First-principles data

Fe3Pt6MnNi2 (C2/m); LDA (remark: not the ground state; doubtful: it includes the strain energy of another functional's geometry); energy of formation: -0.1 eV/atom
Nb4GeSe8 (F-43m); r²SCAN+SOC (remark: doubtful: it includes the strain energy of another functional's geometry); energy of formation: -0.9 eV/atom
AlVO4 (F-43m); LDA (remark: doubtful: it includes the strain energy of another functional's geometry); energy of formation: -2.8 eV/atom
Pb2CdO2I2 (C2/m); LDA (remark: doubtful: it includes the strain energy of another functional's geometry); energy of formation: -1.2 eV/atom
CaIrAl3Ga3 (P4mm); SevenNet-0 (machine-learned potential); energy of formation: -0.5 eV/atom
K2Li2SnTe4 (Fmm2); vdW-DF-cx (remark: doubtful: it includes the strain energy of another functional's geometry); energy of formation: -0.8 eV/atom
FrZnAs (P-6m2); MS0 (remark: doubtful: it includes the strain energy of another functional's geometry); energy of formation: -0.4 eV/atom
ScGa3Al2P6 (C222); PBEsol; energy of formation: -0.5 eV/atom
Y2Se3 (C2/c); WC (remark: doubtful: it includes the strain energy of another functional's geometry); energy of formation: -2.0 eV/atom
Pb2SnTeSe2 (Cm); PET-OMAD-S (machine-learned potential); energy of formation: -0.4 eV/atom
Ta3Nb2Te4 (Cm); MACE-MPA-0 (machine-learned potential); energy of formation: -0.2 eV/atom
Ca4InSb (P4/mmm); PBEsol; energy of formation: -0.6 eV/atom
MgScCu2 (P63/mmc); r²SCAN+rVV10; energy of formation: -0.2 eV/atom
BaSrB2F10 (Imm2); PBEsol; energy of formation: -3.4 eV/atom
Ni5Cu (P4/mmm); r²SCAN+rVV10 (remark: doubtful: it includes the strain energy of another functional's geometry); energy of formation: 0.0 eV/atom
In2AsSb (Pmc21); TM (remark: doubtful: it includes the strain energy of another functional's geometry); energy of formation: -0.1 eV/atom
Zr5Se8 (R-3m); r²SCAN; energy of formation: -1.6 eV/atom
Zr2Ag2In3Sn (Fmmm); LDA (remark: doubtful: it includes the strain energy of another functional's geometry); energy of formation: -0.3 eV/atom
Ti4NbRu5 (P4/mmm); MACE-MPA-0 (machine-learned potential); energy of formation: -0.7 eV/atom
Ta2Co3Ni3Al4 (I4/mmm); vdW-DF (remark: doubtful: it includes the strain energy of another functional's geometry); energy of formation: -0.4 eV/atom
Sr2Pd2In3 (C2/m); PBEsol; energy of formation: -0.6 eV/atom
Cd2SeTe (Pmc21); r²SCAN; energy of formation: -0.7 eV/atom
ScRh4 (I4/m); LDA (remark: doubtful: it includes the strain energy of another functional's geometry); energy of formation: -0.4 eV/atom
HfTi3N4Se2 (Cm); HSE06 (remark: doubtful: it includes the strain energy of another functional's geometry); energy of formation: -1.5 eV/atom
Hf4AuGeN2 (P-6m2); PBEsol; energy of formation: -1.2 eV/atom
LaFeAl4 (Pmma); PBEsol; energy of formation: -0.4 eV/atom
CaAgAu3P2 (Amm2); r²SCAN; energy of formation: -0.4 eV/atom
LaPt4Pd (P6/mmm); r²SCAN-L; energy of formation: -0.8 eV/atom
LaCuIrGe2 (I-4m2); HSE06 (remark: doubtful: it includes the strain energy of another functional's geometry); energy of formation: -0.7 eV/atom
LaNiGe (P4/nmm); mBEEF (remark: doubtful: it includes the strain energy of another functional's geometry); energy of formation: -0.8 eV/atom
A15 V3Pd (Pm-3n); SevenNet-0 (machine-learned potential); energy of formation: -0.2 eV/atom
ordered GaSe0.75S0.25 (Cm); PET-OMat-S+D3(BJ) (machine-learned potential); energy of formation: -0.6 eV/atom